MgAuGa (space group P6̄2m), In(Au) (next to 6 Ga and 3 Mg), 16.7% In-doped; DFT (PBE); density of states within about 0.4 eV of the Fermi energy: 0.341 states/eV per atom
Ti2PBr (space group P-6m2), (11-20) surface, 10.1 Å film; vdW-DF2 (remark: doubtful: it includes the strain energy of another functional's geometry); surface energy σ: 0.9 J/m^2
Hf₂Zr₂Se₅S₃, two-dimensional crystal; DFT (PBEsol); valence band maximum below the vacuum level: 5.7 eV
antifluorite K₂Te, (111) slab, film 14.3 angstroms in thickness; DFT (PBEsol); electron affinity: 1.5 eV